First-principles data

orthorhombic InGa$_{2}$AlP$_{4}$ (indium gallium aluminum phosphide) [Pmm2] was studied in PBEsol, where its a equals 3.921 angstrom, its unit-cell edge length b equals 3.926 angstrom and its lattice parameter c equals 11.14 angstrom. The neutral Ta$_{Se}$ defect (3-fold site) in monoclinic Ta$_{2}$SnSe$_{4}$ (tantalum tin selenide) [Cm] (35-site supercell) was studied in BEEF-vdW, where its density of states N(E) averaged over approximately E$_{F}$ ± 0.4 eV equals 0.333 states/eV per atom. Within HSE06, the tetragonal intermetallic TaNbMoMn (110) surface [P4mm] (film 6.6 angstroms in thickness) is found to have a maximum site-projected spin moment of 3.908 μ_B. orthorhombic CaPbO$_{3}$ was studied in HSE06, where its calculated direct gap E$_{g}$,dir equals 1.763 eV. The (001) surface of Pd5Al2 [C2/c] (7.1 Å film) was studied in BEEF-vdW, where its E$_{vac}$ − E$_{F}$ equals 4.71 eV. Within r²SCAN, a neutral Pt vacancy (next to 6 Cu and 6 Pt) in Pt3Cu2 [P4/m] (30-atom cell, Pt-rich) is found to have a defect formation energy of 1.30 eV. A neutral Cd-on-Ge antisite in Cd2GeSe4 [I-4] (35-atom cell) was studied in r²SCAN (remark: doubtful: the moment doesn't fit the electron count, so bands are partly filled on this k-mesh), where its net μ$_{spin}$ per cell equals 1.571 μ_B and its maximum site-projected spin moment equals 0.170 μ_B. the cubic intermetallic MgHfZn$_{2}$ (110) surface [Fm-3m] (film 4.6 angstroms in thickness) was studied in PBEsol, where its surface energy σ equals 1.27 J/m^2.